Calculations on Ge5Si8C [R3m] (ε_biax = -3% in the (0001) plane) with r²SCAN yield a volume of 18.7 Å³ per atom.